Calculated properties

crystal	case	method	remark	¹⁷O NMR quadrupolar coupling parameter C_Q [MHz]	electric-field-gradient (EFG) asymmetry η
low-density amorphous InGaZnO4 (5.24 g/cm³)	O atom (bonded to 2 In and 1 Ga; 2.64 Å from the defect) at interstitial H (charge -1; as H on metal; nearest metals Zn at 1.8 Å, In at 1.9 Å, In at 2.8 Å, Ga at 2.8 Å and In at 3.1 Å)	DFT (r2SCAN)	such values missed their lab check; a learned potential made the glass; usually not the lowest form at this charge	5.59	0.74